Calculated properties

| crystal | functional | length of the newly formed Ir–O bond in the first product [angstrom] | Ir–O Mayer bond order in the first product (new bond) | Hirshfeld partial charge on the Ir atom of the first product [e] | length of the newly formed H–F bond in the second product [angstrom] | Mayer bond order between the newly bonded H and F atoms in the second product |
|---|---|---|---|---|---|---|
| the gas-phase protolysis IrF6 + CH3CH2OH → Ir(CH3CH2O)F5 + HF | ωB97X-D3(BJ) | 1.85 | 1.13 | 0.80 | 0.93 | 0.97 |